[DFT (LDA)] In2CO (P-6m2), (11-20) surface, 7.7 Å film: electron affinity = 4.83 eV
[DFT (LDA)] Mo3 S4 Te2, isolated sheet (remark: doubtful): electron affinity = 3.53 eV